{"compound": "Co3Si", "space_group": "Cmcm", "system": "(001) surface plane, film 7.3 angstroms in thickness", "method": "HSE06", "remark": "doubtful: the cells may be in different spin or electronic states, so their differences needn't come from the stated change", "electronic density of states near the Fermi level (within about 0.2 eV) [states/eV per atom]": 0.148, "spin polarization around the Fermi energy [%]": 68.06, "maximum atom-resolved spin moment [μ_B]": 2.080}
{"compound": "Ti6CuGa2", "space_group": "P-62m", "method": "LDA", "electronic density of states near the Fermi level (within about 0.4 eV) [states/eV per atom]": 1.218}
{"compound": "HoS2Tl", "space_group": "R-3m", "system": "(11-20) surface plane, film 4.0 angstroms in thickness", "method": "r2SCAN", "remark": "not the ground state", "conduction band minimum below the vacuum level [eV]": 4.14}
{"compound": "orthorhombic Pd2Sn", "system": "molybdenum substituting for tin, substituted fraction x = 1/8", "method": "PBEsol", "electronic density of states near the Fermi level (within about 0.4 eV) [states/eV per atom]": 0.535}
{"compound": "Bi3O6Sc", "space_group": "P2_1/c", "method": "HSE12s", "calculated minimum direct energy gap [eV]": 3.563}
{"compound": "Fr3K2AgP2", "space_group": "R-3m", "method": "r2SCAN", "K_0 [GPa]": 19}
{"compound": "MnN", "space_group": "I4/m", "system": "(110) surface plane, film 15.8 angstroms in thickness", "method": "PBEsol", "specific surface energy [J/m2]": 1.00}
{"compound": "Y3Ni2Zn", "space_group": "P4/mmm", "system": "(101) surface, 9.7 Å film", "method": "r2SCAN", "electron work function [eV]": 3.48}
{"compound": "Ag2KPSe4", "space_group": "I-42m", "system": "(100) surface plane, film 13.7 angstroms in thickness", "method": "HSE06", "ionization potential (IP) [eV]": 5.21}
{"compound": "Zr2NbPt9", "space_group": "P4/mmm", "system": "neutral Nb-on-Zr antisite, 24-atom cell", "method": "r2SCAN", "average nearest-neighbor outward relaxation at the defect site [Å]": -0.017, "largest displacement of a host atom [Å]": 0.026}
{"compound": "Hf2Rh3Ti", "space_group": "P4/mmm", "method": "PBEsol", "electronic density of states near the Fermi level (within about 0.2 eV) [states/eV per atom]": 0.980, "G_Hill [GPa]": 41.43, "aggregate Young's modulus Y (VRH) [GPa]": 116.1, "C11 [GPa]": 223.9, "C12 [GPa]": 171.5, "C13 [GPa]": 182.4}
{"compound": "RuSn4", "space_group": "Ccce", "system": "(010) surface plane, film 11.8 angstroms in thickness", "method": "r2SCAN", "calculated energy gap [eV]": 0.00}
{"compound": "Ti2TaAg3Al6", "space_group": "I4mm", "system": "neutral Ti-on-Ta antisite, 48-atom cell", "method": "r2SCAN+rVV10", "electronic density of states near the Fermi level (within about 0.4 eV) [states/eV per atom]": 0.598}
{"compound": "CsLiCd3O4", "space_group": "Cm", "system": "neutral Cd vacancy (site 1 of 3), 27-atom cell", "method": "HISS", "net spin magnetisation per cell [μ_B]": 2, "maximum atom-resolved spin moment [μ_B]": 0.868}
{"compound": "Co5Cr", "space_group": "Cm", "method": "MEAM (force field)", "K_0 [GPa]": 203}
{"compound": "IrO6Ru2", "space_group": "P-3m1", "method": "PBEsol", "atomic volume [A^3/atom]": 9.3}
{"compound": "Al3GaP2Sb2", "space_group": "Pm", "method": "PBEsol", "heat of formation [eV/atom]": -0.24}
{"compound": "F2MnO6S2", "space_group": "P-3", "system": "two-dimensional structure, layer count 1", "method": "rVV10", "conduction band minimum below the vacuum level [eV]": 3.77}
{"compound": "eulytite (Bi4O12Si3)", "system": "hydrogen substituting for oxygen, substituted fraction x = 1/24", "method": "PBEsol", "net spin magnetisation per cell [μ_B]": 1, "maximum atom-resolved spin moment [μ_B]": 0.168}
{"compound": "CCoLa2Mg", "space_group": "P4/mmm", "system": "iron substituting for cobalt, substituted fraction x = 1/6", "method": "r2SCAN", "cell length a [Å]": 5.474, "c-axis length [Å]": 3.659, "average distance from the dopant site to its 2 nearest neighbors [Å]": 1.827, "relative change in mean atomic volume [%]": -0.015}
{"compound": "FeMn4Ni4Pt", "space_group": "P4mm", "system": "(110) surface plane, film 8.2 angstroms in thickness", "method": "r2SCAN", "electron work function [eV]": 4.52}
{"compound": "Li4O4Sn", "space_group": "Cmcm", "method": "MACE-MPA-0 (machine-learned potential)", "atomic volume [A^3/atom]": 11.0}
{"compound": "epsilon-HFeO2", "space_group": "Pmn21", "system": "(100) surface, 8.3 Å film", "method": "LDA", "remark": "doubtful: it includes the strain energy of another functional's geometry", "specific surface energy [J/m2]": 1.48, "lab value": "HFeO2 (lepidocrocite (γ), Cmcm): mean surface energy = 0.62 J/m² (surface enthalpy, unhydrated surface)"}
{"compound": "Co2MoNi", "space_group": "I-4m2", "system": "(100) surface plane, film 7.1 angstroms in thickness", "method": "optB86b-vdW", "remark": "doubtful: it includes the strain energy of another functional's geometry", "specific surface energy [J/m2]": 3.15}
{"compound": "Au2Ti", "space_group": "I4/mmm", "system": "platinum substituting for gold, substituted fraction x = 1/18", "method": "r2SCAN+D3(BJ)-ATM", "electronic density of states near the Fermi level (within about 0.4 eV) [states/eV per atom]": 0.539, "spin polarization around the Fermi energy [%]": 26.11, "net spin magnetisation per cell [μ_B]": 2.866, "maximum atom-resolved spin moment [μ_B]": 0.557}
{"compound": "AuGa3Rh", "space_group": "C2/m", "system": "(110) surface plane, film 8.7 angstroms in thickness", "method": "PBEsol", "electronic density of states near the Fermi level (within about 0.2 eV) [states/eV per atom]": 0.361}
{"compound": "Pb2CdTe3", "space_group": "Immm", "method": "vdW-DF-C09", "atomic volume [A^3/atom]": 31.8}
{"compound": "Ge2Rh2U", "space_group": "Cmme", "system": "tin substituting for germanium (5-fold site), substituted fraction x = 1/12", "method": "SOGGA11", "remark": "not the ground state", "electronic density of states near the Fermi level (within about 0.4 eV) [states/eV per atom]": 1.621, "spin polarization around the Fermi energy [%]": 59.26, "net spin magnetisation per cell [μ_B]": 10.91, "maximum atom-resolved spin moment [μ_B]": 1.938}
{"compound": "AuCu4", "space_group": "I4/mmm", "method": "PBEsol", "K_0 [GPa]": 166}
{"compound": "V2MoSi", "space_group": "Ama2", "system": "(110) surface, 3.8 Å film", "method": "r2SCAN", "specific surface energy [J/m2]": 2.76}
{"compound": "In5NAs3Sb", "space_group": "R3m", "system": "(11-20) surface, 8.4 Å film", "method": "HSE06", "conduction band minimum below the vacuum level [eV]": 4.29}
{"compound": "ZrTa2Pt2Se10", "space_group": "P3m1", "method": "r2SCAN+D3(BJ)-ATM", "electronic density of states near the Fermi level (within about 0.4 eV) [states/eV per atom]": 0.288}